a single NbOI2-type layer of NbOClBr placed with Cl at the top and Br at the bottom (relaxed from a polar start) was studied in DFT-LDA (remark: not checked against measurements), where its cation effective charge over the full polar displacement equals 10.8 e.
Within r2SCAN+rVV10, SnS-type Janus monolayer Sn2SeTe having Sn–Se atoms on the top face and Sn–Te atoms on the bottom face (relaxed from a polar start) (remark: not checked against measurements) is found to have a cation effective charge over the full polar displacement of 5.3 e.